{"formula": "monoclinic titanium pyroarsenate (TiAs2O7)", "sg": "C2", "case": "start: HSE06", "xc": "G0W0 from HSE06", "lowest direct QP gap from one-shot GW starting from HSE06 [eV]": 6.04, "minimum direct gap minus fundamental gap (G0W0 on HSE06) [eV]": 0.21}
{"formula": "LuBeAlC2", "sg": "P3m1", "case": "start: HSE06", "xc": "G0W0 from HSE06", "lowest direct QP gap from one-shot GW starting from HSE06 [eV]": 2.49, "minimum direct gap minus fundamental gap (G0W0 on HSE06) [eV]": 1.15}